* La2MnNi9 in P4/mmm: r2SCAN meta-GGA abs(C_Q) for Mn 3.72 MHz, Mn NQR frequency ν_NQR (highest line) 1.12 MHz
* Sc2ZrP in Cmcm: r2SCAN meta-GGA abs(C_Q) for Zr 33.6 MHz, Zr NQR frequency ν_NQR (highest line) 9.81 MHz, P-site V_zz 1.74 ×10²¹ V/m², quadrupole asymmetry parameter for phosphorus 0.99
* Cs3NaCu2Cl6 in P-3m1: r2SCAN+rVV10 abs(C_Q) for Cu 79.8 MHz, Cu NQR frequency ν_NQR (highest line) 39.9 MHz, Cl-site V_zz 7.01 ×10²¹ V/m², quadrupole asymmetry parameter for chlorine 0.31, abs(C_Q) for Cl 13.8 MHz, Cl NQR frequency ν_NQR (highest line) 7.03 MHz
* NaTl2VBr6 in R-3: r2SCAN+U+rVV10 abs(C_Q) for Br 133 MHz, Br NQR frequency ν_NQR (highest line) 67.0 MHz
* NaAg2CuCl5 in Cmc21: r2SCAN+U+rVV10 abs(C_Q) for Cu 70.9 MHz, Cu NQR frequency ν_NQR (highest line) 36.5 MHz
* Sr2Ni2ZrS5 in C2/m: r2SCAN meta-GGA abs(C_Q) for Ni 32.4 MHz, Ni NQR frequency ν_NQR (highest line) 16.4 MHz, Zr-site V_zz -5.91 ×10²¹ V/m², quadrupole asymmetry parameter for zirconium 0.84, abs(C_Q) for Zr 25.1 MHz, Zr NQR frequency ν_NQR (highest line) 6.83 MHz
* Sr3InN in Pm-3m: r2SCAN+rVV10 abs(C_Q) for In 225 MHz, In NQR frequency ν_NQR (highest line) 37.5 MHz, N-site V_zz -0.82 ×10²¹ V/m², quadrupole asymmetry parameter for nitrogen 0.00, abs(C_Q) for N 0.403 MHz, N NQR frequency ν_NQR (highest line) 0.302 MHz
* CaPt2B in P6222: r2SCAN meta-GGA abs(C_Q) for B 1.05 MHz, B NQR frequency ν_NQR (highest line) 0.575 MHz